Crystal; Space group; Theory; Remark; Maximum zone-center phonon frequency (no LO-TO splitting) [cm-1]
InMoO4F; C2/m; DFT (PBEsol); without LO-TO splitting; 976
La3SnO; Pm-3m; DFT (LDA); without LO-TO splitting; 378